Simulation summary

We ran GGA-PBE on cubic potassium hexabromostannate [No. 225] ((110) in-plane biaxial strain of -0.5%) and found that its energy relative to the unstrained cell is 0.107 meV/atom and its mean in-plane stress, positive in tension is -0.097 GPa.

When ordered Ge$_{0.875}$Si$_{0.125}$ [No. 38] (shear strain of +4.5% between the [001] and [100] directions) is calculated with Tersoff (force field), the energy relative to the unstrained cell is 9.475 meV/atom and the shear stress is 3.017 GPa.

We ran GGA-PBEsol on ScIn$_{3}$O$_{6}$ [No. 146] (uniaxially strained by -3% along [0001], zero transverse strain) (remark: doubtful) and found that its energy relative to the unstrained cell is 8.330 meV/atom.

When Al$_{2}$GaP$_{2}$As [No. 156] ((10$\bar{1}$0) in-plane biaxial strain of -3%) is calculated with GFN1-xTB (tight binding), the energy relative to the unstrained cell is 16.88 meV/atom and the mean in-plane stress, positive in tension is -4.260 GPa.